| Formula | Space group | Method | Magnetic moment per atom [μ_B/atom] |
|---|---|---|---|
| Cu5 Ge2 Ni2 Sb2 Sn4 | P-3m1 | DFT (r2SCAN) | 0.00 |
| Li1 O6 Sb1 Sn1 Zn1 | R3 | r2SCAN+rVV10 | 0.00 |
| ReC | Pm-3m | DFT (r2SCAN) | 0.00 |
| O6 Rb1 Ta1 Te1 | P-31c | hybrid DFT (HSE06) | 0.00 |
| RbAsS6 | Pc | r2SCAN+rVV10 | 0.00 |
| Ag2 Ga1 O3 | C2/m | DFT (r2SCAN) | 0.00 |
| RbCuSiS3 | C2/m | r2SCAN+rVV10 | 0.00 |
| Ag1 Cd1 Cs1 S2 | Cccm | r2SCAN+rVV10 | 0.00 |